{"compound": "AgLuTe2", "space_group": "P-421m", "method": "DFT-r2SCAN", "high-frequency dielectric constant ε∞": 9.76, "lowest Γ-point optical vibrational wavenumber [cm^-1]": 36, "frequency of the highest phonon mode [cm^-1]": 159}
{"compound": "ordered Zr0.5Ti0.5O2", "space_group": "Cmm2", "method": "DFT-r2SCAN", "net magnetization [μB per atom]": 0.00}